Calculated properties

With r2SCAN+rVV10 shifted to the HSE06 gap, we obtain for CsBCl3 [Pnnm, orthorhombic] a refractive index in the long-wavelength limit of 1.70, an electronic part of the relative permittivity (εel) of 2.90, an index of refraction at 589 nm of 1.72, a static electronic birefringence of 0.048, a birefringence at a wavelength of 589 nm of 0.052 and an Abbe value of 51.

Calculations on L12 TmTl3 with DFT-r2SCAN yield a Tm 5d orbital occupancy per atom of 2.1, an occupied Tm 5d band center relative to the Fermi level of -2.27 eV, a Tl 6s orbital occupancy per atom of 1.3, an occupied Tl 6s band center relative to the Fermi level of -6.31 eV, a Tl 6p orbital occupancy per atom of 1.8 and an occupied Tl 6p band center relative to the Fermi level of -3.04 eV.

Calculations on Li2VBr4 [Cmmm, orthorhombic] with r2SCAN+U shifted to the HSE06 gap yield a refractive index in the long-wavelength limit of 1.84, an electronic part of the relative permittivity (εel) of 3.39, an index of refraction at 589 nm of 1.87, a static electronic birefringence of 0.026, a birefringence at a wavelength of 589 nm of 0.029 and an Abbe value of 38.

With DFT-r2SCAN, we obtain for PtAsO4 [I41md, tetragonal] an avg. Bader vol. (Pt) of 13.0 Å³, an avg. Bader vol. (As) of 7.8 Å³ and an avg. Bader vol. (O) of 11.0 Å³.